First-principles data

Ti on the Ni site at the (011) twin boundary in MnP-type NiSi, with 3.01 solute atoms per square nanometre | r²SCAN | shortest titanium-silicon distance 2.46 Å | shortest titanium-nickel distance 2.52 Å | Bader partial charge on the Ti solute 1.31 e | segregation-induced normal expansion of the grain boundary, relative to the undecorated boundary 0.18 Å
monoclinic ZrO2 (P21/c), Nb on Zr's site next to interstitial H, charge +1, spin 1/2, about C1 symmetry, nucleus: Zr with 7 O at 2.05 to 2.28 Å, 3.43 Å from the atom with the most spin | PBEsol on HSE06 geometries (remark: not checked against measurements) | C_Q(⁹¹Zr) -24.2 MHz
MgO (Fm-3m), B on Mg's site next to B on Mg's site, charge -1, C2v symmetry, local vibrational mode: the 5th highest of 5, mostly of atoms other than the defect's B and B | r²SCAN (remark: may lie within the host's longitudinal optical band) | modal KE fraction (nearby O, higher value of 2) 0.12 | fractional contribution of a nearby oxygen atom to the kinetic energy of the mode (lesser of 2 such contributions) 0.11 | mode kinetic energy fraction on O at 1.51 Å from the defect B atom (higher value of 2 such neighbors) 0.10 | kinetic energy distribution (KED) fraction for the more weakly contributing of 2 O atoms located 1.51 Å from the defect B 0.09 | modal KE fraction (nearby Mg, higher value of 2) 0.07 | fractional contribution of a nearby magnesium atom to the kinetic energy of the mode (lesser of 2 such contributions) 0.07
α-cristobalite SiO2(101) surface with 4.9 single silanol groups per nm², band of the symmetric Ru-C stretch of CH bonded to two C and Ru (one mode per cell) at the reacting site before the step O-Ru(C5H5)* + H2O + H2O → O-Ru(OH)* + CpH + H2O (earlier: RuCp2 binds at O-H and loses Cp as CpH), in-plane cell area of 1.6 nm² | r2SCAN+rVV10 (remark: not checked against measurements; less sure, as it couples to atoms that were held) | IR intensity per cell with the field normal to the surface 9.1 km/mol
strontium-doped Hf0.5Zr0.5O2 in the polar Pca2_1 phase, Sr on 3.12% of cation sites with compensating V_O on 1.56% of O sites, epitaxially strained to the (001) plane of the polar phase at +2% biaxial strain, in its own lowest-energy orientation, single Zr16Hf15SrO63 SQS | r2SCAN+rVV10 | mean q_B(Sr) 1.60 e | mean q_B(Hf) 2.73 e | mean q_B(Zr) 2.69 e | mean q_B(O) -1.36 e
hydroxyl-covered anatase TiO2(001) with a terminal OH density of 4.7 × 10¹⁴ cm⁻², C atom (in C11H24N3Zr; bonded to 3 H and N; one of 6 alike) of reacted ZrCp(NMe2)3 (turned into C11H24N3Zr (with H from the slab, on O)), 0.78 nm⁻² coverage | PBEsol ΔSCF on r2SCAN+rVV10 geometries (remark: its lab check passed, but had no case like this; the real surface's full reconstruction is left out; other products may be lower) | C 1s BE (vs. E_vac of the adsorbate-free surface, one-point calibration to experiment) 290.64 eV
zinc blende Al0.67Sc0.33N co-doped with 4.17% Mg and 4.17% Si on the cation sites, cell and ions relaxed to zero stress, single Al28Sc16Si2Mg2N48 SQS cell | r2SCAN+rVV10 | effective coordination number of Si 4.0 | mean bond distance of Si to its bonded neighbours 1.786 Å | effective coordination number of N 3.8 | mean bond distance of N to its bonded neighbours 1.944 Å
(2×1)-reconstructed Si0.5Ge0.5(100) surface with each dimer atom terminated by one fluorine atom, etch step (*Si)SiF3 + *Ge-F → *Si-*Ge + SiF4(g), where the two that stay were already bonded before the step (SiF4 leaving, with a neighbour's F; once the site has reacted with 2 F2), Si site with initial bond lengths Si–F 1.56, 1.58, 1.60 Å and Si–Si 2.33 Å, 2.33 Å bond cleaved, 1.22 nm² cell | r2SCAN+rVV10 (remark: not checked against measurements; may include the relief of strain in an etched pit; one random arrangement of the alloy) | energy of reaction to the adsorbed products, before desorption 0.09 eV
silicon dangling bond back-bonded to three O atoms with an F atom added, near the interface of SiO2 on silicon(111), 4.8 Å into the a-SiO2 from interface 2 | HISS (remark: one site in one model; the site was built around H, so may be tight; a lower structure may be missing; not checked against measurements) | binding energy E_b referenced to an isolated F atom, positive for a bound state, with the defect charge unchanged at 0 7.10 eV | binding energy E_b with respect to a free F atom (E_F at the Si VBM, E_b > 0 if bound) 6.94 eV | binding energy relative to an isolated F atom with the Fermi level at Si midgap (positive = bound) 7.10 eV | binding energy relative to an isolated F atom with the Fermi level at the Si conduction band minimum (positive = bound) 7.10 eV
α-Si3N4 (P31c), Gd on Si's site, on the 6c site with 4 N neighbours at a mean 1.74 Å | DD-RSH-CAM (remark: the carriers may be the host's own; a charge may not be stable; this method missed its lab check; 4f levels left out) | trap level E_t − E_v (−/3−) 6.38 eV | trap depth E_c − E_t (−/3−) 0.88 eV
non-crystalline In–Ga–Zn oxide with [In]:[Ga]:[Zn] = 2:3:1, O atom (neighbours Ga at 1.82 Å (which has 4 O), Zn at 1.94 Å (4 O), In at 2.08 Å (5 O)), defect-free quenched configuration #8, spectral broadening 1 eV, measured ZnO peak used as the energy calibration standard | LAK with a full core hole on r2SCAN geometries (remark: not checked against measurements; a learned potential made the glass) | O K-edge σ_abs at peak 1 of 4 0.90 Mb | O K-edge XAS peak cross-section (peak 2 of 4) 0.87 Mb | O K-edge XANES peak cross-section (peak 3 of 4) 0.60 Mb | absolute height of the 4th of 4 oxygen K-edge XAS peaks 0.43 Mb
perovskite CaTiO3 with 1 Zn for Ti and 1 O vacancy in 8 formula units, lowest arrangement found, stress-free, space group P1, pseudocubic axes a ≤ b ≤ c | LDA (remark: not checked against measurements) | unit-cell edge length a 3.762 Å | b 3.779 Å | unit cell parameter c 3.780 Å | volume per formula unit 53.72 Å³ | mean interoctahedral B–X–B bond angle 152.7 ° | largest departure of a unit-cell angle from 90° 1.4 °
gaseous Cr(CO)5, name: pentacarbonylchromium | G0W0@ωB97X-D3(BJ)//ωB97X-D3(BJ) (remark: not checked against measurements) | electron binding energy of occupied level 13, numbered downward from the highest with degenerate levels taken together 19.6 eV | electron binding energy of occupied level 14, numbered downward from the highest with degenerate levels taken together 34.2 eV | electron binding energy of occupied level 15, numbered downward from the highest with degenerate levels taken together 34.9 eV
4H-SiC(0001), with one H on each top Si atom, etch step (*C)3Si(OH) + H2O(g) → (*C)2Si(OH)2 + *CH (H2O breaking the Si-C back bond), 0.98 nm² cell | transition-state theory on rev-vdW-DF2//r2SCAN+rVV10 (remark: r2SCAN+rVV10 missed its lab check on barriers; on the hexagonally stacked one of this polytype's two terraces) | log₁₀[r(1 Torr, 25 °C)/s⁻¹] for reaction from the gas phase (r per free site) -43.5 | log₁₀[r(1 Torr, 250 °C)/s⁻¹] for reaction from the gas phase (r per free site) -24.2 | log₁₀[r(1 Torr, 600 °C)/s⁻¹] for reaction from the gas phase (r per free site) -13.9 | log10 of the rate constant in s⁻¹ for passage from the adsorbed state through the TS at 25 °C -39.7 | log10 of the rate constant in s⁻¹ for passage from the adsorbed state through the TS at 250 °C -18.3 | log10 of the rate constant in s⁻¹ for passage from the adsorbed state through the TS at 600 °C -7.0
adsorbate-free Ge(100) with tilted dimers in a p(2×2) arrangement, band of the torsion of CH3 bonded to N (4 modes per cell) at the reacting site after the step Hf(NEtMe)4 → Hf(NEtMe)3* + NEtMe*, in-plane cell area of 1.3 nm² | rev-vdW-DF2 (remark: the product may have lower forms) | intensity-weighted centroid of the harmonic frequencies 309 cm^-1
HfB2 (P6/mmm), migration of the titanium interstitial | r²SCAN | Bader charge on Ti at the saddle point 0.72 e | magnetic moment of Ti at the transition state 0 Bohr magnetons | V_rel (saddle point) 24.4 Å³ | d_min(Ti-B) at the TS 1.92 Å | d_min(Ti-Hf) at the TS 1.94 Å
AlCl3 adsorbed on Al-terminated θ-CuAl2(001) precovered with 3.8 (Cp) per nm², in-plane cell area 1.83 nm² | rev-vdW-DF2 (remark: the surface itself rearranges; the search may have missed a lower arrangement of the layer) | q_ads (Bader) -0.07 e | adsorption-induced work function change 0.83 eV | harmonic ν_max of the adsorbate 524 cm^-1
the transition state of the gas-phase silylation BBr3 + SiHCl3 → BBr2SiCl3 + HBr, singlet path | ωB97X-D3(BJ) | length of the breaking B–Br bond 2.29 Å | MBO(B–Br) for the breaking bond 0.67 | length of the breaking H–Si bond 1.94 Å | MBO(H–Si) for the breaking bond 0.20 | d(B–Si) of the forming bond 2.10 Å | B–Si Mayer bond order (forming bond) 0.69
interstitial Ga in amorphous Ni50Ta50, initial guess: largest voids, structure relaxed, mean across sites | r²SCAN (remark: a learned potential made the glass) | Bader charge of Ga at rest -0.36 e | Bader volume of Ga at rest 14.5 Å³ | Ga magnetic moment at the energy minimum 0 Bohr magnetons | separation of the gallium atom from its closest neighbor in the relaxed state 2.35 Å
water attack on cluster-modeled SiCN (SiF3-N(CH3)SiH3) with Si-N bond rupture in aqueous solution, microsolvated by 3 additional waters, in pure water, associative channel | ωB97M-V/SMD//B3LYP-D4 (remark: this method missed its lab check; no saddle was found, so a constrained structure stands in for it) | electronic energy of the third transition state (Si–N bond breaking) with respect to the separated reactants -51.2 kJ/mol
Si(110) surface with each topmost Si atom bonded to one H atom, etch step (*Si)(*SiH)2SiF + HF(g) + NH3(g) → (*SiH)2SiF2 + *SiH + NH3(g) (HF breaking the Si-Si back bond, with NH3 as the proton's relay), simulation cell of 1.25 nm² | rev-vdW-DF2//r2SCAN+rVV10 (remark: not checked against measurements) | co-adsorption energy of the two reactant molecules (negative if bound) -0.96 eV | ΔE (separated reactants → separated products) -0.89 eV | E(adsorbed products) − E(separated reactants) -1.09 eV | E_des of the gaseous product 0.20 eV
HfZrO4 (P21), Mn(Zr), alloy with ordered site occupancies | DD-RSH-CAM (remark: a charge may not be stable; the carriers may be the host's own; a further charge may be stable; this method missed its lab check) | lower limit of the stable charge states -3 e
reaction Ru(cymene)(chd)* → Ru(cymene)* + chd* on Ru(10-15) precovered with 11.8 H per nm², 1.69 nm² cell, chd: 1,3-cyclohexadiene, cymene: p-cymene | r2SCAN+rVV10//rev-vdW-DF2 (remark: the same calculation in rev-vdW-DF2 missed its lab check on clean surfaces' barriers; an adsorbate's ring lies on the surface, and has nearly left its metal; an adsorbed state may be short-lived; it may split as it lands; the barrier may be far too high, as the path may not begin at the reactant's lowest pose) | E_a from the adsorbed reactant 0.29 eV
adsorbed CHF3 on clean In0.5Ga0.5As(110), undissociated, 0.69 molecules/nm² | r2SCAN+rVV10 (remark: this method missed its lab check; the alloy is an ordered stand-in) | binding energy to the surface (negative if bound) -0.32 eV
Pt(111) (clean surface), ordered monolayer of the phosphonic acid C11H23O3P (R-PO(OH)2 → RPO3H* + ½ H2, R = undec-10-enyl), grafting density 4.28 molecules/nm², 2 per simulation cell | rev-vdW-DF2 (remark: this kind of calculation missed its lab check) | molecular layer thickness, taken as the vertical distance from the uncoated surface's top atom to the layer's top atom, H not counted 13.5 Å
gas-phase ligand exchange Ir(hfac)(CO)2 + SiH2Cl2 → IrCl(CO)2 + SiH2ClOC(CF3)(CHC(CF3)(O)), hfac: hexafluoroacetylacetonate | transition-state theory with Eckart tunneling on PBE0-D3(BJ)//ωB97X-D3(BJ) (remark: not checked against measurements) | log10 k_HPL at 100 °C (k in cm³/molecule/s) -29.3 | log10 k_HPL at 200 °C (k in cm³/molecule/s) -26.4 | log10 k_HPL at 300 °C (k in cm³/molecule/s) -24.5 | log10 k_HPL at 400 °C (k in cm³/molecule/s) -23.2
NH2NH adsorbed on the (110) face of molybdenum with an existing adlayer of 2.3 acac/nm², 1.75 nm² cell, acac: acetylacetonate | rev-vdW-DF2 (remark: this method missed its lab check on clean surfaces; the layer has a lower arrangement that the search missed) | E_f (vs. NH3(g), H2(g)) 0.04 eV
glassy In2O3, O atom (bonded to 4 In; 2.70 Å from the defect) at an O vacancy holding two H (charge 0; as two H on metals; the missing O was bonded to 4 In; nearest metals In at 2.0 Å, In at 2.2 Å, In at 2.3 Å, In at 2.4 Å and In at 3.3 Å) | HSE06 on r2SCAN geometries (remark: such values missed their lab check; a learned potential made the glass) | oxygen-17 quadrupolar coupling C_Q -1.92 MHz
TiSi2 (Cmcm), random distribution of interstitial oxygen, 3.0 per 100 lattice sites, begun on the site that a later DFT search found | LDA on PBEsol geometries | N(E_F) 0.30 states/(eV atom)
the aqueous cleavage of the Sn-O bond of Sn(OH)2F-OSn(OH)3 (a cluster model of SnO2) by HF2⁻, 3 further explicit waters, etchant at 1 mol/L, a path on which the metal first binds the new group | ωB97M-V/SMD//B3LYP-D4 (remark: this method missed its lab check; the metal has fewer neighbors than in many solids, so may react far more easily than its film; the metal may hold too few waters; ωB97M-V's barriers on metals are below measured ones; forms with a further bridge, which can be much lower, were left out) | gas-phase electronic component of the free-energy barrier at 25 °C 95.8 kJ/mol | solvation contribution to the Gibbs free energy of activation (implicit solvent, 25 °C) -19.2 kJ/mol | ΔZPE‡ at 25 °C 0.3 kJ/mol | thermal enthalpy correction to ΔG‡ (excluding ZPE) at 25 °C -0.5 kJ/mol | entropic contribution (−TΔS‡) to the Gibbs free energy of activation at 25 °C 1.1 kJ/mol
Hf0.5Zr0.5O2 on Si(001) with an interfacial SiO2 layer, O atom (bonded to 1 H at 0.97 Å, 1 Si at 1.70 Å and 1 Zr at 2.22 Å; bonded to the added H; 2.3 Å into the amorphous SiO2 from the SiO2/Hf0.5Zr0.5O2 interface nearest the channel's lower face) at interstitial H (charge +1; 2.8 Å into the amorphous SiO2 from the SiO2/Hf0.5Zr0.5O2 interface nearest the channel's lower face) in a stack | r2SCAN ΔSCF on HSE06 geometries (remark: atoms' shifts narrowly missed their lab check; one small model of the interface) | O 1s XPS peak shift on the binding-energy scale, measured from the mean position inside the defect-free amorphous SiO2 covering the top of the channel 1.44 eV
amorphous In-Zn oxide (In:Zn = 2:1), O atom (bonded to 2 In and 2 Zn; to 2 In and 1 Zn without the defect; 3.12 Å from the defect) at interstitial H (charge -1; as H on metal; nearest metals Zn at 1.6 Å, Zn at 2.2 Å, Zn at 2.7 Å, In at 2.8 Å and Zn at 3.0 Å) | r²SCAN (remark: not checked against measurements; a learned potential made the glass; usually not the lowest form at this charge; includes a lasting rearrangement of the glass; without the cell's charged background, about 0.2 eV higher per unit of positive charge; with the core hole its sign may differ) | initial-state ΔBE(O 1s) vs. the O mean in the defect-free film 0.10 eV | O 1s binding energy shift without final-state effects, relative to the same atom in the absence of the defect 0.08 eV